Calculated properties

diamond cubic Si [Fd-3m], Mo on Si's site, charge -1, spin 1/2, about D2d symmetry, nucleus: Si with 4 Si at 2.36 Å, 6.67 Å from the atom with the most spin, mean of 8 alike
functional: PBEsol on HSE06 geometries
N↑ − N↓ in the atom's Voronoi cell: 0.000 electrons

4H-SiC [P63mc], N on C's site next to a vacancy of Si, 4H polytype, charge -2, spin 1/2, on the hexagonal site of C and the quasi-cubic site of Si, about C1 symmetry, nucleus: C with 3 Si at 1.78 Å, 3.38 Å from the atom with the most spin
functional: r²SCAN on HSE06 geometries
N↑ − N↓ in the atom's Voronoi cell: 0.077 electrons